GaZr2(PO4)3 (R-3c) / r2SCAN meta-GGA / Ga-site Vzz: -2.35 ×10²¹ V/m² / η of the EFG at Ga: 0.00 / magnitude of CQ(Ga): 9.74 MHz / highest ν_NQR(Ga): 4.87 MHz / Zr-site Vzz: -1.77 ×10²¹ V/m² / η of the EFG at Zr: 0.00
NaRa4Bi3O12 (Im-3m) / r2SCAN meta-GGA / Na-site Vzz: 0.00 ×10²¹ V/m² / Ra-site Vzz: -0.63 ×10²¹ V/m² / η of the EFG at Ra: 0.00 / Bi-site Vzz: -57.2 ×10²¹ V/m² / η of the EFG at Bi: 0.00 / magnitude of CQ(Bi): 584 MHz
CaYP7O20 (C2/c) / r2SCAN meta-GGA / Ca-site Vzz: 2.31 ×10²¹ V/m² / η of the EFG at Ca: 0.88 / magnitude of CQ(Ca): 2.28 MHz / highest ν_NQR(Ca): 0.448 MHz / Y-site Vzz: -1.99 ×10²¹ V/m² / η of the EFG at Y: 0.09
YSnBi (Cmcm) / r2SCAN+rVV10 / Y-site Vzz: -1.13 ×10²¹ V/m² / η of the EFG at Y: 0.38 / Sn-site Vzz: -16.9 ×10²¹ V/m² / η of the EFG at Sn: 0.92 / Bi-site Vzz: -59.6 ×10²¹ V/m² / η of the EFG at Bi: 0.09
Cs2PbIBrCl2 (I4mm) / r2SCAN+rVV10 / Pb-site Vzz: -11.6 ×10²¹ V/m² / η of the EFG at Pb: 0.00 / I-site Vzz: 12.9 ×10²¹ V/m² / η of the EFG at I: 0.00 / magnitude of CQ(I): 215 MHz / highest ν_NQR(I): 64.5 MHz
kröhnkite-type Na2Fe(SO4)2·2H2O / r2SCAN+U / Na-site Vzz: -1.16 ×10²¹ V/m² / η of the EFG at Na: 0.41 / magnitude of CQ(Na): 2.91 MHz / highest ν_NQR(Na): 1.50 MHz / Fe-site Vzz: 20.9 ×10²¹ V/m² / η of the EFG at Fe: 0.53
Ca6Al2NF (Fm-3m) / r2SCAN meta-GGA / F-site Vzz: 0.00 ×10²¹ V/m²
MgMnZn4 (F-43m) / r2SCAN meta-GGA / Mg-site Vzz: -0.05 ×10²¹ V/m² / η of the EFG at Mg: 0.00 / magnitude of CQ(Mg): 0.260 MHz / highest ν_NQR(Mg): 0.078 MHz / Mn-site Vzz: -0.47 ×10²¹ V/m² / η of the EFG at Mn: 0.00
CoTe2I (P-1) / r2SCAN+rVV10 / Co-site Vzz: -1.62 ×10²¹ V/m² / η of the EFG at Co: 0.69 / magnitude of CQ(Co): 16.5 MHz / highest ν_NQR(Co): 3.36 MHz / I-site Vzz: -42.9 ×10²¹ V/m² / η of the EFG at I: 0.04
MgZr2Co3 (P4/mmm) / r2SCAN meta-GGA / Mg-site Vzz: -0.40 ×10²¹ V/m² / η of the EFG at Mg: 0.00 / magnitude of CQ(Mg): 1.91 MHz / highest ν_NQR(Mg): 0.574 MHz / Zr-site Vzz: 1.34 ×10²¹ V/m² / η of the EFG at Zr: 0.00
LaRhGa2 (Cmmm) / r2SCAN meta-GGA / La-site Vzz: 6.15 ×10²¹ V/m² / η of the EFG at La: 0.31 / magnitude of CQ(La): 30.7 MHz / highest ν_NQR(La): 6.51 MHz / Rh-site Vzz: -9.81 ×10²¹ V/m² / η of the EFG at Rh: 0.03
CaYRu2Si4 (Pm) / r2SCAN meta-GGA / Ca-site Vzz: 0.21 ×10²¹ V/m² / η of the EFG at Ca: 0.67 / magnitude of CQ(Ca): 0.207 MHz / highest ν_NQR(Ca): 0.042 MHz / Y-site Vzz: 1.03 ×10²¹ V/m² / η of the EFG at Y: 0.27
Sr2IrPt3Ga4 (P-4m2) / r2SCAN meta-GGA / Sr-site Vzz: 1.25 ×10²¹ V/m² / η of the EFG at Sr: 0.72 / magnitude of CQ(Sr): 9.19 MHz / highest ν_NQR(Sr): 1.46 MHz
Mg3Ag6In2 (C2/m) / r2SCAN meta-GGA / In-site Vzz: -8.68 ×10²¹ V/m² / η of the EFG at In: 0.07 / magnitude of CQ(In): 162 MHz / highest ν_NQR(In): 27.0 MHz
Rb2Ni3F8 (C2/m) / r2SCAN+U / Rb-site Vzz: -8.75 ×10²¹ V/m² / η of the EFG at Rb: 0.36 / magnitude of CQ(Rb): 28.3 MHz / highest ν_NQR(Rb): 14.4 MHz
K3Al(PO4)2 (C2/m) / r2SCAN meta-GGA / Al-site Vzz: 0.81 ×10²¹ V/m² / η of the EFG at Al: 0.45 / magnitude of CQ(Al): 2.87 MHz / highest ν_NQR(Al): 0.831 MHz / P-site Vzz: -1.84 ×10²¹ V/m² / η of the EFG at P: 0.16
BaPd4Pt (Cmmm) / r2SCAN meta-GGA / Ba-site Vzz: 6.99 ×10²¹ V/m² / η of the EFG at Ba: 0.15 / magnitude of CQ(Ba): 39.9 MHz / highest ν_NQR(Ba): 20.0 MHz
MgNi4P2 (R-3m) / r2SCAN meta-GGA / Mg-site Vzz: -0.12 ×10²¹ V/m² / η of the EFG at Mg: 0.00 / magnitude of CQ(Mg): 0.574 MHz / highest ν_NQR(Mg): 0.172 MHz / P-site Vzz: 2.73 ×10²¹ V/m² / η of the EFG at P: 0.00
Ba2LaNb5O15 (P4/mbm) / r2SCAN meta-GGA / Ba-site Vzz: 11.4 ×10²¹ V/m² / η of the EFG at Ba: 0.34 / magnitude of CQ(Ba): 65.3 MHz / highest ν_NQR(Ba): 33.3 MHz / La-site Vzz: -1.86 ×10²¹ V/m² / η of the EFG at La: 0.00
BaAg2AsSe4 (I222) / r2SCAN+rVV10 / As-site Vzz: 1.28 ×10²¹ V/m² / η of the EFG at As: 0.96 / magnitude of CQ(As): 9.66 MHz / highest ν_NQR(As): 5.52 MHz / Se-site Vzz: 31.8 ×10²¹ V/m² / η of the EFG at Se: 0.73
NbAt4 (C2/m) / r2SCAN+rVV10 / Nb-site Vzz: 3.65 ×10²¹ V/m² / η of the EFG at Nb: 0.42 / magnitude of CQ(Nb): 28.2 MHz / highest ν_NQR(Nb): 4.63 MHz
AgCo(SO4)2 (C2/m) / r2SCAN+U / S-site Vzz: 0.31 ×10²¹ V/m² / η of the EFG at S: 0.62 / magnitude of CQ(S): 0.528 MHz / highest ν_NQR(S): 0.280 MHz
Sr4Pd3In (Pmm2) / r2SCAN meta-GGA / In-site Vzz: 8.73 ×10²¹ V/m² / η of the EFG at In: 0.24 / magnitude of CQ(In): 163 MHz / highest ν_NQR(In): 27.0 MHz
YRhSi3 (Cmmm) / r2SCAN meta-GGA / Y-site Vzz: 3.40 ×10²¹ V/m² / η of the EFG at Y: 0.20 / Rh-site Vzz: -6.49 ×10²¹ V/m² / η of the EFG at Rh: 0.13